[r²SCAN] filled skutterudite LaRu₄P₁₂: rms displacement along one axis at 298 K (La) = 0.084 Å, rms displacement along one axis at 298 K (Ru) = 0.050 Å, rms displacement along one axis at 298 K (P) = 0.061 Å
[r²SCAN+rVV10] Ag1 Bi1 P2 Se6 (R3̄): rms displacement along one axis at 298 K (Ag) = 0.265 Å, rms displacement along one axis at 298 K (Bi) = 0.152 Å, rms displacement along one axis at 298 K (P) = 0.140 Å, rms displacement along one axis at 298 K (Se) = 0.163 Å